Within HSE06 hybrid DFT, a (010) slab of AcLaS4 (~8 Å thick, indexed on the ordered crystal's axes, outermost Ac replaced by Lu) is found to have an electron affinity of 3.1 eV.
Within r2SCAN meta-GGA, a (100)-oriented surface of RbKBi2O4 (C2, monoclinic) (13.1 Å thick layer) is found to have an electron affinity of 2.8 eV.
A (010)-oriented surface of SrCuBiS3 (P2_1/m, monoclinic) (3.9 Å thick layer) was studied in PBEsol+D3(BJ), where its electron affinity equals 2.9 eV.
Within r²SCAN+D3(BJ), a nanosheet of ZrS2Br2 (P-1, triclinic) (number of layers: 4) is found to have an electron affinity of 4.6 eV.
A nanosheet of LaHCl2 (R3m, rhombohedral) (number of layers: 3) was studied in rVV10 (remark: doubtful), where its electron affinity equals 3.7 eV.
The (10-10) surface of Rb2LiRhBr6 (P-3m1) (6.3 Å film) was studied in DFT (PBEsol), where its electron affinity equals 3.7 eV.
The (010) surface of Ca2ScSbO6 (P21/c) (5.6 Å film) was studied in HISS+SOC, where its electron affinity equals 2.2 eV.
Within BEEF-vdW, a (100)-oriented surface of K2NaNbO4 (I-4, tetragonal) (5.7 Å thick layer) is found to have an electron affinity of 1.6 eV.
Within DFT (PBEsol), the (11-20) surface of Ga2Al3P5 (R3m) (7.7 Å film) is found to have an electron affinity of 4.4 eV.
Within DFT-LDA, a (010)-oriented surface of Cs2TiF4Cl2 (C2/m, monoclinic) (10.3 Å thick layer) is found to have an electron affinity of 4.2 eV.
A (001)-oriented surface of RbSnCl3 (rubidium tin trichloride) (P2_1/m, monoclinic) (7.8 Å thick layer) was studied in HISS, where its electron affinity equals 1.5 eV.
The (10-11) surface of 4H-Ge (P63/mmc) (4.2 Å film, hydrogen-capped) was studied in DFT (PBEsol), where its electron affinity equals 3.3 eV.